DFT results

crystal	system	method	remark	result
adsorbed Mo(C6H6)2 on amorphous Al2O3 at an OH coverage of 7.2 groups per nm²	molecular adsorbate, areal density 0.90 nm⁻²	r²SCAN+rVV10	one small patch, and a learned potential made the glass; the surface is metastable, as it has a lower form	shortest nonbonded distance from adsorbate Mo to surface H 3.08 Å; largest change in Mo-C bond length on adsorption 0.021 Å
Mo(C6H6)2 adsorbed on a β-Si3N4(0001) surface terminated with 6.0 NH2 nm⁻² and 6.0 NH nm⁻²	molecular adsorbate, areal density 0.67 nm⁻²	r²SCAN+rVV10	-	shortest nonbonded distance from adsorbate Mo to surface H 3.18 Å; largest change in Mo-C bond length on adsorption 0.021 Å
MoO2Cl2 on mono-H-terminated Si(100)-(2×1), both dimer atoms carrying one H each	molecular adsorbate, areal density 0.85 nm⁻²	r²SCAN+rVV10	at best metastable, as a reacted form is lower in r2SCAN+rVV10	shortest nonbonded distance from adsorbate Mo to surface H 2.60 Å; largest change in Mo-Cl bond length on adsorption 0.014 Å; largest change in Mo-O bond length on adsorption 0.011 Å
Mo(C6H6)2 on the TiN(111) surface passivated by 1 ML of oxygen in the next nitrogen lattice sites, a third of it O-H groups and the rest bare O	molecular adsorbate, areal density 1.08 nm⁻²	r²SCAN+rVV10	an idealized termination	shortest nonbonded distance from adsorbate Mo to surface H 2.94 Å; largest change in Mo-C bond length on adsorption 0.026 Å